Computed values

Calculations on CaV2O4 (calcium vanadium oxide) [P21/m] with r²SCAN+U yield a distance to the next valence band of its spin of 0.00 eV. Calculations on Ag2NbV2S6 [P-1] with r²SCAN yield a distance to the next valence band of its spin of 0.21 eV. With r²SCAN, we obtain for BaLa4Cu5O12 (barium lanthanum copper oxide) [P4/m] a distance to the next valence band of its spin of 0.00 eV. With r²SCAN+U, we obtain for CaNiF5 [C2/c] a distance to the next valence band of its spin of 0.40 eV. With r²SCAN, we obtain for LaGd3S6 (lanthanum gadolinium sulfide) [P21/m] a distance to the next valence band of its spin of 0.36 eV. Calculations on CsLuNiO3 [Cmcm] with r²SCAN+U yield a distance to the next valence band of its spin of 0.10 eV. Calculations on F2Fe2ORa2Se2 [I4/mmm] with r²SCAN yield a distance to the next valence band of its spin of 0.11 eV. Calculations on ZnFeF5 (zinc iron fluoride) [P-1] with r²SCAN+U yield a distance to the next valence band of its spin of 0.22 eV. Calculations on Cs2NiAtO6 [C2/m] with r²SCAN+U yield a distance to the next valence band of its spin of 0.12 eV. With r²SCAN, we obtain for Sr6ZnIr2O12 (strontium zinc iridium oxide) [C2/m] a distance to the next valence band of its spin of 0.00 eV. Calculations on indite (FeIn2S4) with r²SCAN yield a distance to the next valence band of its spin of 0.17 eV. With r²SCAN, we obtain for AsCuNaO4 [P21/c] a distance to the next valence band of its spin of 0.00 eV. Calculations on SrInPuBr6 (strontium indium plutonium bromide) [P-31c] with r²SCAN+rVV10 yield a distance to the next valence band of its spin of 0.00 eV and a distance to the valence top of the other spin of 0.33 eV. Calculations on Cl2Se2U [C2/m] with r²SCAN+rVV10 yield a distance to the next valence band of its spin of 0.00 eV. Calculations on AgBaO6Se2 [C2/c] with r²SCAN yield a distance to the next valence band of its spin of 0.00 eV. Calculations on K2CrMoN4 (potassium chromium molybdenum nitride) [P1] with r²SCAN yield a distance to the next valence band of its spin of 0.21 eV. With r²SCAN, we obtain for Cu2O10PtRa3Y2 [C2/m] a distance to the next valence band of its spin of 0.09 eV. Calculations on KCeUS4 (potassium cerium uranium sulfide) [Imma] with r²SCAN+rVV10 yield a distance to the next valence band of its spin of 0.40 eV and a distance to the valence top of the other spin of 0.02 eV. With r²SCAN, we obtain for Bi2NpMoO8 (bismuth neptunium molybdenum oxide) [Cmmm] a distance to the next valence band of its spin of 0.22 eV. Calculations on Sr2PdIrO6 [C2/m] with r²SCAN yield a distance to the next valence band of its spin of 0.20 eV. With r²SCAN+U+rVV10, we obtain for CsTlCo2Br8 [P-1] a distance to the next valence band of its spin of 0.00 eV. Calculations on K3Zn2NiF9 [P-3m1] with r²SCAN+U yield a distance to the next valence band of its spin of 0.19 eV. Calculations on Cr2S3 (chromium sulfide) [R-3m] with r²SCAN+rVV10 yield a distance to the next valence band of its spin of 0.04 eV. With r²SCAN+U, we obtain for ZnGaCrO4 (zinc gallium chromium oxide) [Imma] a distance to the next valence band of its spin of 0.00 eV. Calculations on Sr2MnHfO6 [I4/m] with r²SCAN+U yield a distance to the next valence band of its spin of 0.00 eV. Calculations on Cl2CsIMn [R-3m] with r²SCAN+U+rVV10 yield a distance to the next valence band of its spin of 0.00 eV. Calculations on SrAg2F6 (strontium silver fluoride) [Cmcm] with r²SCAN yield a distance to the next valence band of its spin of 0.00 eV. Calculations on BaO6 [C2/c] with r²SCAN yield a distance to the next valence band of its spin of 0.18 eV. Calculations on AsMn2O7P [Cm] with r²SCAN+U yield a distance to the next valence band of its spin of 0.00 eV. Calculations on Li2MnGeCl6 [R3] with r²SCAN+U yield a distance to the next valence band of its spin of 0.15 eV. Calculations on Sr3Al2PuO9 (strontium aluminum plutonium oxide) [P-3m1] with r²SCAN yield a distance to the next valence band of its spin of 0.40 eV. With r²SCAN+U, we obtain for Fe3MnO16P4 [Pc] a distance to the next valence band of its spin of 0.18 eV.